DFT results

formula  space group  system  theory  theoretical band-gap energy [eV]  measured
rhombohedral aluminum carbide  R-3m  (0001) biaxial strain, ε_∥ = +1.6%, ε_⊥ = 0  PBE  1.34  unstrained Al4C3 (R-3m): band gap = 2.0 eV (approximate value)